At the GLLB-SC level, SnFCl (space group P4/nmm, tetragonal) shows a computed band gap of 4.06 eV.
At the PBEsol level, PtPd<sub>2</sub>Co (space group P2/m, monoclinic) shows a net magnetic moment of 0.72 μB/atom.